{"compound": "CsBaVSe4", "space_group": "Pnma", "method": "DFT-r2SCAN", "shear modulus [GPa]": 6, "Young's modulus [GPa]": 15}
{"compound": "CrInO3", "space_group": "R-3, #148", "method": "DFT-r2SCAN", "shear modulus [GPa]": 85, "Young's modulus [GPa]": 224}
{"compound": "AsLaO", "space_group": "Cmcm, #63", "method": "DFT-r2SCAN", "shear modulus [GPa]": 39, "Young's modulus [GPa]": 100}
{"compound": "KF", "space_group": "P63/mmc", "method": "DFT-r2SCAN", "shear modulus [GPa]": 17, "Young's modulus [GPa]": 44, "expt.": "KF (Fm-3m): Young's modulus 41 GPa; KF (rocksalt, Fm-3m): shear modulus 17 GPa"}
{"compound": "InN", "space_group": "F-43m", "method": "DFT-r2SCAN", "shear modulus [GPa]": 55, "Young's modulus [GPa]": 145}
{"compound": "MgAgAl", "space_group": "Cmcm", "method": "DFT-r2SCAN", "shear modulus [GPa]": 38, "Young's modulus [GPa]": 99}
{"compound": "NO6TaV2", "space_group": "Pa-3, #205", "method": "DFT-r2SCAN", "shear modulus [GPa]": 44, "Young's modulus [GPa]": 113}
{"compound": "Ga5P3Se3", "space_group": "Pmm2, #25", "method": "r2SCAN+rVV10", "shear modulus [GPa]": 38, "Young's modulus [GPa]": 94}
{"compound": "LaMg2Sb2", "space_group": "P-3m1, #164", "method": "r2SCAN+rVV10", "shear modulus [GPa]": 28, "Young's modulus [GPa]": 73}
{"compound": "B15Ta16", "space_group": "Imm2, #44", "method": "DFT-r2SCAN", "shear modulus [GPa]": 206, "Young's modulus [GPa]": 499}
{"compound": "Tl2MgNiAl10F36", "space_group": "P3m1", "method": "DFT-r2SCAN", "shear modulus [GPa]": 50, "Young's modulus [GPa]": 123}
{"compound": "NiPd2Ti", "space_group": "Cmcm, #63", "method": "DFT-r2SCAN", "shear modulus [GPa]": 92, "Young's modulus [GPa]": 239}
{"compound": "Cs3SbTe4", "space_group": "Pnma, #62", "method": "r2SCAN+rVV10", "shear modulus [GPa]": 6, "Young's modulus [GPa]": 16}
{"compound": "AlCs3Sb2", "space_group": "P2_1/c, #14", "method": "r2SCAN+rVV10", "shear modulus [GPa]": 7, "Young's modulus [GPa]": 17}
{"compound": "Bi4Cl7Na3O4", "space_group": "I4/mmm, #139", "method": "r2SCAN+rVV10", "shear modulus [GPa]": 24, "Young's modulus [GPa]": 61}
{"compound": "beta′-LiNiO4P", "method": "r2SCAN+U", "shear modulus [GPa]": 72, "Young's modulus [GPa]": 183}
{"compound": "Sb3Se4", "space_group": "C2/m, #12", "method": "r2SCAN+rVV10", "shear modulus [GPa]": 13, "Young's modulus [GPa]": 33}
{"compound": "Sc3TaTi", "space_group": "Pnma, #62", "method": "DFT-r2SCAN", "shear modulus [GPa]": 34, "Young's modulus [GPa]": 88}
{"compound": "Ga2In2SnTe4", "space_group": "C2, #5", "method": "r2SCAN+rVV10", "shear modulus [GPa]": 18, "Young's modulus [GPa]": 45}
{"compound": "Zn2Ga3RhO8", "space_group": "R-3m", "method": "DFT-r2SCAN", "shear modulus [GPa]": 82, "Young's modulus [GPa]": 216}
{"compound": "As4Ba2GaMn3", "space_group": "C222, #21", "method": "DFT-r2SCAN", "shear modulus [GPa]": 25, "Young's modulus [GPa]": 63}
{"compound": "IrPSe", "space_group": "Pca21", "method": "r2SCAN+rVV10", "shear modulus [GPa]": 124, "Young's modulus [GPa]": 306}
{"compound": "BaBiMg2Sb", "space_group": "Pnma, #62", "method": "DFT-r2SCAN", "shear modulus [GPa]": 20, "Young's modulus [GPa]": 51}
{"compound": "B6ScVZr", "space_group": "P-6m2, #187", "method": "DFT-r2SCAN", "shear modulus [GPa]": 233, "Young's modulus [GPa]": 520}